First-principles data

Task: estimate the DFT (r2SCAN) result for Bi12FeTa3O28 [P1] (remark: the magnetic order is undecided).
Answer: maximum local magnetic moment 2.29 μ_B, saturation magnetization 0.05 T and ferromagnetic stabilization energy relative to the lowest competing magnetic order -1 meV per magnetic atom

Task: estimate the DFT (r2SCAN) result for Sr15CuGe16O48 [I4mm].
Answer: cell volume per atom 11 Å^3/atom

Q: What does r²SCAN+rVV10 give for Zr2Fe3Al [P63/mmc]?
A: The cell volume per atom is 15 Å^3/atom.

Q: What does DFT (r2SCAN) give for Tm3Ir2Si3 [Cmcm]?
A: The shear modulus is 60 GPa and the elastic modulus (E) is 157 GPa.

Q: What does DD-RSH-CAM with spin-orbit coupling give for pyrochlore Sc2Ge2O7?
A: The theoretical band gap E_g is 7.1 eV.

Task: estimate the DFT (r2SCAN) result for the NaNdO2 (001) surface [I41/amd] (remark: 4f levels left out).
Answer: ionization energy 3.8 eV

Q: What does hybrid DFT (HSE06) give for ZrTi2O6 [Pbcn]?
A: The theoretical band gap E_g is 4.9 eV.

Q: What does optB86b-vdW give for Ta2Se [P4/nmm]?
A: The net magnetic moment μ is 0.0 Bohr magnetons per atom.

Task: estimate the DFT (r2SCAN) result for Ho3Ru2Ge3 [Cmcm].
Answer: shear modulus 62 GPa and elastic modulus (E) 158 GPa

Task: estimate the hybrid DFT (HSE06) result for LiTbO2 [Pnma] (remark: 4f moments left out).
Answer: net magnetic moment μ 0.0 Bohr magnetons per atom

Q: What does DFT (r2SCAN) give for LiLa2S3 [C2/m]?
A: The cell volume per atom is 24 Å^3/atom.

Task: estimate the r²SCAN0 result for Ba23Sr8ScO32 [P4/mmm].
Answer: E_f -2.8 eV/atom

Task: estimate the r²SCAN+rVV10 result for Fe7Al [I4/mmm] (remark: 27% if the elements aren't told apart).
Answer: Wulff area fraction of the main facet family 17 %

Q: What does DFT (r2SCAN) give for Ca4Ir6O19 [I23]?
A: The maximum local magnetic moment is 0.64 μ_B, the saturation magnetization is 0.00 T, the absolute DOS spin polarization at E_F is 0.00 % and the ferromagnetic stabilization energy relative to the lowest competing magnetic order is -31 meV per magnetic atom.

Q: What does the study of adsorption in HSE06+D4 (starting from r²SCAN's structures) give for the In4SnS4 (111) surface [Pa-3]?
A: The HSE06-D4 E_ad of S is -0.57 eV.

Task: estimate the DFT (r2SCAN) result for the CrNi6Cu (100) surface [P4/mmm].
Answer: surface energy 2.5 J m-2

Q: What does DFT (PBEsol) give for post-perovskite CaRhO3?
A: The maximum local magnetic moment is 0.40 μ_B, the saturation magnetization is 0.00 T, the absolute DOS spin polarization at E_F is 0.00 % and the ferromagnetic stabilization energy relative to the lowest competing magnetic order is -4 meV per magnetic atom.

Task: estimate the r²SCAN+rVV10 result for Li6ZnPb [R-3m].
Answer: B_0 26 GPa

Task: estimate the hybrid DFT (HSE06) result for Ag2HgSiTe3S [Cm].
Answer: theoretical direct gap E_g^dir 1.12 eV and theoretical E_gap with SO coupling 1.01 eV

Task: estimate the DFT (r2SCAN) result for In2(BO2)(BO3) [P1] (no spin).
Answer: E_f -1.9 eV/atom

Task: estimate the r²SCAN+rVV10 with independent particles and G0W0's gap, where absorption reaches 1 per μm result for chalcopyrite MgSnAs2 (gap: G0W0, wavelength: 589, thickness: 500).
Answer: E(α = 1 μm⁻¹) 1.59 eV

Task: estimate the DFT (r2SCAN) result for Sr2Pt2Ga [C2/c].
Answer: cell volume per atom 23 Å^3/atom

Task: estimate the DFT (r2SCAN) result for Na4Sn2Si3O12 [R-3c].
Answer: net magnetic moment μ 0.0 Bohr magnetons per atom

Task: estimate the DFT (r2SCAN) result for the LaGa2Al2 (114) surface [I4/mmm].
Answer: surface energy 0.9 J m-2